First-principles data

Crystal & Symmetry & Theory & Remark & Longitudinal sound velocity vl (polycrystalline) [km s⁻¹] & Isotropic aggregate VS [km s⁻¹] & Elastic Debye temperature θD [K] & measured \\
\hline
Ta4W4TiRu & P-1 & DFT (PBEsol) & - & 4.808 & 2.432 & 321.3 & - \\
Cs4Zn4AsP3 & Imm2 & DFT (PBEsol) & - & 3.848 & 2.294 & 249.1 & - \\
cubic HfMoCo4 & F-43m, No. 216 & SevenNet-l3i5 (machine-learned potential) & - & 5.471 & 2.591 & 370.9 & - \\
MgZrRhZn & F-43m & PET-OMat-S (machine-learned potential) & - & 4.803 & 2.278 & 295.9 & - \\
monoclinic Ga5P3As2 & Cm, No. 8 & DFT (PBEsol) & - & 5.553 & 3.242 & 387.6 & - \\
Ti2MoAl2 & C2/m & DFT (PBEsol) & - & 6.707 & 3.723 & 494.0 & - \\
monoclinic LiAg2NbSeS3 & Cm, No. 8 & DFT (PBEsol) & - & 2.989 & 1.643 & 182.4 & - \\
triclinic RbCdIrI2Br2Cl2 & P1, No. 1 & DFT (PBEsol) & - & 2.042 & 0.972 & 100.5 & - \\
monoclinic Y5ScSe3S3 & Cm, No. 8 & DFT (PBEsol) & - & 5.566 & 3.193 & 380.9 & - \\
monoclinic TaNb3Ga4 & Cm, No. 8 & DFT (PBEsol) & - & 5.444 & 2.912 & 383.4 & - \\
monoclinic BaSrAg2S2Se & Cm, No. 8 & DFT (PBEsol) & - & 3.808 & 2.014 & 226.9 & - \\
cubic LiYRhBi & F-43m, No. 216 & DFT (PBEsol) & - & 4.142 & 2.243 & 280.7 & - \\
orthorhombic YRhC2 & Amm2, No. 38 & DFT (PBEsol) & - & 6.278 & 3.381 & 478.2 & - \\
monoclinic Mg3HgRhNi & C2, No. 5 & r2SCAN meta-GGA & - & 3.657 & 2.061 & 260.9 & - \\
VFe3O6 & R3 & DFT (PBEsol) & not the ground state & 7.177 & 3.523 & 549.9 & - \\
orthorhombic Al5PAs2Sb2 & Imm2, No. 44 & DFT (PBEsol) & - & 5.486 & 3.074 & 350.1 & - \\
cubic trichromium silicide & Fm-3m, No. 225 & MACE-MPA-0 (machine-learned potential) & - & 6.662 & 3.133 & 467.1 & Cr3Si (Pm-3n): Debye temperature = 439 K (film, Bloch-Grüneisen fit with parallel resistor, resistivity fit) \\
half-Heusler TiPtGe & - & PET-OMAD-S (machine-learned potential) & - & 4.798 & 2.398 & 309.9 & - \\
Ru2CoCu & R-3m & DFT (PBEsol) & - & 6.322 & 3.477 & 500.7 & - \\
cubic FeCo3Mn4 & Im-3m, No. 229 & MEAM (force field) & - & 5.370 & 2.366 & 352.5 & - \\
cubic K2HfWO6 & Fm-3m, No. 225 & PET-MAD-S 1.6 (machine-learned potential) & - & 6.760 & 3.951 & 555.6 & - \\
MgZnZr2Bi2 & Imma & DFT (PBEsol) & - & 3.648 & 1.988 & 232.1 & - \\
monoclinic In4Al2NSb2As3 & Pm, No. 6 & PET-OMat-S (machine-learned potential) & - & 4.092 & 2.232 & 247.1 & - \\
cubic Ba2ZrNbO6 & Fm-3m, No. 225 & PET-OMAD-S (machine-learned potential) & - & 6.637 & 3.734 & 512.0 & - \\
triclinic Pd8Au2AlIn & P-1, No. 2 & DFT (PBEsol) & - & 4.426 & 1.933 & 262.2 & - \\
cubic CuSn2 & Fm-3m, No. 225 & r2SCAN meta-GGA & - & 3.447 & 1.307 & 157.2 & - \\
Ti6Al3CN2 & Cm & DFT (PBEsol) & - & 8.575 & 5.284 & 736.0 & - \\
monoclinic TiV2CN2 & Cm, No. 8 & DFT (PBEsol) & - & 9.819 & 5.739 & 912.2 & - \\
orthorhombic In5AlP6 & Pmm2, No. 25 & DFT (PBEsol) & - & 5.094 & 2.772 & 317.1 & - \\
Ga2Al2As3Sb & C2 & HISS & - & 5.392 & 3.148 & 360.4 & - \\
SrPd4Ag & F-43m & PET-OMAD-S (machine-learned potential) & - & 4.197 & 2.070 & 264.8 & - \\
SrYScTe4 & P2/m & DFT (PBEsol) & - & 3.502 & 2.013 & 204.3 & - \\